Crystal; Space group; Theory; Result
BaFPRu; P4/nmm; r²SCAN; "nearest-neighbour Ru–P distance 2.34 Å; nearest-neighbour Ba–F distance 2.61 Å"
strontium yttrium fluoride SrYF5; C2/c; r²SCAN; "G-modulus 32.1 GPa; elastic modulus 85.4 GPa; ν 0.33; D_calc 4.74 g/cc; inverse volume compressibility 81.5 GPa; Ranganathan–Ostoja-Starzewski anisotropy index 2.2"
MnO24P6Ti3; R3; r²SCAN+U; "net magnetization 0.13 T; Fermi-level spin polarization -97 %"
intermetallic MoAl3; Immm; r²SCAN; "bare Drude plasma energy 3.07 eV; lowest plasmon excitation energy 18.50 eV; solar absorptance αs (opaque) 53 %; luminous transmittance of a 10 nm thick film 18 %; mean ε2 over 800–2500 nm (interband only, no Drude term) 12"